{"formula": "Nb-on-W substitutional defect in suspended monolayer 2H-WSe2 subjected to 4% equibiaxial tension", "xc": "HSE06", "remark": "such sites, shapes and spins missed their lab check", "distance from Nb to the nearest Se atom, charge state q = +1 [Å]": 2.60, "q_Bader(Nb), charge state +1 [e]": 1.55, "total magnetic moment (spin only) in charge state 0 [Bohr magnetons]": 1, "distance from Nb to the nearest Se atom, charge state q = 0 [Å]": 2.60, "q_Bader(Nb), charge state 0 [e]": 1.54, "total magnetic moment (spin only) in charge state -1 [Bohr magnetons]": 0.0}
{"formula": "Nb on Pt's site in free-standing monolayer 1T-PtSe2", "xc": "HSE06", "remark": "such sites, shapes and spins missed their lab check", "distance from Nb to the nearest Se atom, charge state q = -1 [Å]": 2.45, "q_Bader(Nb), charge state -1 [e]": 1.66}